{"formula": "antipolar orthorhombic ZrO2 (Pbca) with 3.12% N substitution on the anion sublattice and 1.56% compensating vacancies on the O sublattice", "case": "coherent with the polar phase's (111) plane at -2% biaxial strain, in its own energetically preferred orientation, Zr32O61N2 simulation cell", "xc": "r²SCAN+rVV10", "average Bader charge of Zr [e]": 2.67, "average Bader charge of O [e]": -1.34, "average Bader charge of N [e]": -1.68}
{"formula": "TiN(111), with a full layer of O in the places of the next N, and H on one O in three", "case": "surface O atom (bonded to 3 Ti; 0.1 Å below the adsorbate-free surface's top heavy atom) beside reacted CF2 (turned into CHF2 (with H from the slab, on O)), coverage 1.08 per nm²", "xc": "r²SCAN ΔSCF on r²SCAN+rVV10 geometries", "remark": "its lab check passed, but had no case like this; an idealized termination; other products may be lower", "O 1s core-level binding energy relative to E_F (calibrated against one experimental peak) [eV]": 530.15}
{"formula": "CH3C(O)CC(CH3)O on Al/Rh-terminated RhAl(110) in the presence of preadsorbed oxygen (5.9 × 10¹⁴ atoms/cm²)", "case": "1.01 nm² of surface per periodic cell", "xc": "r²SCAN+rVV10//rev-vdW-DF2", "remark": "the same calculation in rev-vdW-DF2 missed its lab check on clean surfaces; the surface itself rearranges", "formation energy (gas-phase references: CH4, H2O, H2) [eV]": 4.97, "change in adsorbate binding energy from the clean surface (positive = weakened, negative = strengthened) [eV]": 0.05}
{"formula": "monoclinic hafnium(IV) oxide", "case": "complex of a C atom occupying an O lattice site and a La atom occupying a Hf lattice site, O site type: 4 × Hf at mean 2.20 Å, spin polarization 1 μB at q = -2 and 0 μB at q = -3, metastable minimum used for q = -3", "xc": "r2SCAN meta-GGA", "remark": "the pair isn't bound at some charges; this method missed its lab check", "(3-/2-) level relative to the valence band maximum [eV]": 3.21, "(3-/2-) level's depth below the conduction band minimum [eV]": 1.38}
{"formula": "gaseous VC12H28O4 in the saturated vapor over solid V2(OiPr)8", "case": "molecular solid, P-1, 1 f.u. per primitive cell", "xc": "r²SCAN+rVV10//rev-vdW-DF2", "remark": "the same calculation in rev-vdW-DF2 missed its lab check on differences between like compounds; melting and decomposition are ignored", "amount fraction at the temperature at which the equilibrium vapour pressure is 1 Torr": 1}
{"formula": "boron nitride (BN)", "sg": "#216", "case": "complex of a Be atom occupying a B lattice site and a H interstitial, charge -1, spin 1/2, about C3v symmetry, nucleus: N with 3 B at 1.51 to 1.54 Å and 1 Be at 1.68 Å, 1.84 Å from the atom with the most spin, mean of 3 alike", "xc": "HSE06 hybrid DFT", "remark": "this charge is never the stable one", "PAW-sphere p spin population of the atom [electrons]": 0.039}
{"formula": "Mg3CdTe4", "sg": "P-43m", "case": "Ga on Cd's site, an ordered alloy", "xc": "r²SCAN+rVV10", "unpaired electron count at charge +1": 0.0, "unpaired electron count at charge 0": 1, "unpaired electron count at charge -1": 0.0}
{"formula": "aqueous cleavage of the Si-Si bond of SiF3-SiH2PH2 (a cluster model of phosphorus-doped silicon) by F⁻", "case": "3 additional explicit water molecules, 1 M etchant, associative mechanism", "xc": "PBE0-D3(BJ)/SMD//B3LYP-D4", "remark": "this method missed its lab check; no saddle was found, so a constrained structure stands in for it", "ΔG‡(TS1) vs. separated reactants (Si–F formation, 25 °C) [kJ/mol]": 30.8}
{"formula": "one S atom on free-standing monolayer h-BN with a six-atom hole (one ring) whose 6 rim atoms each carry one H", "case": "at a site where it displaces an atom of the sheet", "xc": "r²SCAN+rVV10", "remark": "bonds of the sheet break open", "distance from the midplane of the sheet [Å]": 1.60, "lateral dist. to defect center [Å]": 1.57, "minimum guest-to-sheet sulfur–hydrogen distance r_min [Å]": 1.34, "minimum guest-to-sheet sulfur–boron distance r_min [Å]": 1.85}
{"formula": "the reaction HCOOH* → HCO* + OH* on Mo(321) precovered with 2.4 (Cp) per nm²", "case": "1.67 nm² cell", "xc": "r²SCAN+rVV10//rev-vdW-DF2", "remark": "the same calculation in rev-vdW-DF2 missed its lab check on clean surfaces' barriers; the layer has a lower arrangement that the search missed; the clean surface's cell may differ in width", "difference in gas-referenced transition-state energy between the covered and clean surfaces (covered − clean) [eV]": 0.03}
{"formula": "first transition structure for hydrolytic scission of the Si-O bond of SiF3-OSi(OH)3, a molecular model of SiO2, in water", "case": "4 further explicit waters, in pure water, associative path; at this point: Si-O forms", "xc": "ωB97M-V/SMD//B3LYP-D4", "remark": "the vibrations don't confirm a saddle", "Wiberg bond index (WBI) for the Si-O bond to the departing group": 0.77, "IAO charge on the central Si atom [e]": 2.10, "IAO charge on the leaving O [e]": -1.02, "Si-O Wiberg bond order (forming bond)": 0.18}
{"formula": "near-interface La_Si in the SiO2/Si3N4 system", "case": "1.8 Å into the amorphous SiO2 from interface 2, at a site bonded to 1 N + 3 O, Fermi level at the VBM of amorphous Si3N4, against double hcp La and Si", "xc": "HSE06 hybrid DFT", "remark": "one site in one model; a hybrid's energy for a metal is a doubtful reference; not checked against measurements", "formation energy of the 0 charge state [eV]": 1.39, "formation energy of the -1 charge state [eV]": 1.80}
{"formula": "pristine copper (100) substrate", "case": "surface Cu atom (bonded to 8 Cu, and to O of the adsorbate; 0.1 Å above the adsorbate-free surface's top heavy atom) beside the adsorbed product of the step CoCp(CO)2 → Co(C5H5)(CO)* + CO*, at a coverage of 0.99/nm²", "xc": "r²SCAN on r²SCAN+rVV10 geometries", "remark": "the product may have lower forms", "ground-state q_Bader(Cu) [e]": 0.13, "Bader charge on core-ionised Cu, counting the hole's positive charge [e]": 0.61}
{"formula": "4H-carborundum", "case": "complex of a Sc atom occupying a Si lattice site and interstitial C, ground-state structure at each charge state q", "xc": "r2SCAN meta-GGA", "remark": "not checked against measurements", "lowest principal elastic dipole moment at charge +1 and E_F = E_v (positive sign: defect expands the lattice) [eV]": 5.0, "middle principal elastic dipole moment at charge +1, Fermi level at VBM (sign convention: positive expands the crystal) [eV]": 32.7, "largest eigenvalue of the defect force-dipole tensor at charge +1, with the Fermi level at the valence band edge (positive when the defect expands the lattice) [eV]": 45.5}
{"formula": "ZnEt2 adsorbed on GaAs(100)-(2×2), ending in As dimers with one H each", "case": "coverage 0.78 per nm², intact", "xc": "r²SCAN+rVV10", "adsorbate charge state from Bader charge analysis (net charge, electron gain negative) [e]": -0.04, "vacuum energy level shift on adsorption [eV]": -0.08}
{"formula": "amorphous indium gallium oxide with an atomic In:Ga ratio of 1:1", "case": "In atom (bonded to 6 O; 3.90 Å from the defect) at an O vacancy holding one H (charge -1; as H on metal; the missing O was bonded to 3 In and 1 Ga; nearest metals Ga at 1.7 Å, In at 2.0 Å, In at 2.4 Å, In at 2.7 Å and In at 2.9 Å)", "xc": "r2SCAN meta-GGA", "remark": "not checked against measurements; a learned potential made the glass; the structure isn't a minimum in HSE06; it may ionize in a larger cell; metals trap two of the electrons, and in HSE06 such forms are almost never as stable as charge +1; without the cell's charged background, about 0.2 eV higher per unit of positive charge; with the core hole its sign may differ", "initial-state In 1s core-level shift (CLS) from the mean In binding energy in the defect-free film [eV]": 0.51, "initial-state In 1s core-level shift (CLS) from the same atom's binding energy in the pristine structure [eV]": 0.07}